Computed values

the reaction AlH3Br* → AlH2Br* + H* on Al-terminated Al3Ta(110) | rev-vdW-DF2 (remark: this method missed its lab check) | activation barrier relative to the adsorbed reactant: 0.23 eV
SiFI_ad → SiI_ad + F_ad on TiSi2(021) (C49 phase, Si termination, axes b > c > a) | rev-vdW-DF2 (remark: this method missed its lab check) | activation barrier relative to the adsorbed reactant: 0.78 eV
CH2N(ads) → HCN(ads) + H(ads) on the Ru(10-15) surface | optB88-vdW//rev-vdW-DF2 (remark: the same calculation in rev-vdW-DF2 missed its lab check) | activation barrier relative to the adsorbed reactant: 0.29 eV
the reaction C2H4* → CH2CH* + H* on Ni-terminated δ-Ni2Si(100) (axes b < a < c) | optB88-vdW//rev-vdW-DF2 (remark: the same calculation in rev-vdW-DF2 missed its lab check) | activation barrier relative to the adsorbed reactant: 1.02 eV | transition-state level on the energy profile, with the gas-phase reactant as zero: -0.30 eV